r2SCAN+rVV10 predicts that an unsupported 8-cation-layer HfO2 (112) slab cleaved from the tetragonal P42/nmc phase (indexed on a 3.6 × 3.6 × 5.2 Å cell, with 2 H2O taken up on each face per 36 Å² cell) (remark: not checked against measurements; it may have no barrier to the lower form; only metastable) has an average M–OH bond length for surface OH coordinated to 3 cations of 2.34 Å and a Bader group charge averaged over surface OH species with 3-fold cation coordination of -0.69 e.
r2SCAN+rVV10 predicts that a free-standing (101) slab of polar orthorhombic (Pca21) ZrO2 with 8 cation layers (polar axis c, with 4 H2O taken up on each face and 1 × (H⁺ taken off on the positive face and H⁺ added on the negative face) per 37 Å² cell) (remark: not checked against measurements) has a mean distance from OH to its 3 neighboring cations at the surface with positive polarization charge of 2.28 Å, an avg. Bader partial charge of OH (bound to 3 cations, positive polar surface) of -0.70 e and an average Bader charge qB of H2O attached to 1 cation on the positively polarised face of 0.01 e.